DFT results

HSE06 gives Ba3Ti2O7 in I4/mmm an electronic permittivity of 4.68, a refractive index of 2.16, a birefringence of 0.033, a reflectance below the gap of 0.135 and an electronic polarisability of 22.5 Å³ per formula unit. HSE06 gives LaOS in Cmce an electronic permittivity of 5.00, a refractive index of 2.24, a birefringence of 0.224, a reflectance below the gap of 0.146 and an electronic polarisability of 8.01 Å³ per formula unit. r2SCAN and HSE06 gives Gd3CuGeS7 in P63 an electronic permittivity of 6.70, an ionic permittivity of 8.73, a refractive index of 2.59, a birefringence of 0.037, a reflectance below the gap of 0.196 and an electronic polarisability of 39.1 Å³ per formula unit. r2SCAN+U and PBEsol+U predicts that Sr2NiRhO6 in I4/m has an electronic permittivity of 14.5, an ionic permittivity of 12.4, a refractive index of 3.81, a birefringence of 0.019, a reflectance below the gap of 0.341 and an electronic polarisability of 23.4 Å³ per formula unit.